At the r²SCAN level, Zr₃N₂ (011̄2) (R3̄c, no. 167) shows an E_surf of 2.00 J/m^2.